When Cs2SiSe4 in C2/m is calculated with r²SCAN+rVV10, the bulk elastic modulus is 17 GPa.
We ran DFT-r2SCAN on NbVP in P-62m and found that its bulk elastic modulus is 227 GPa.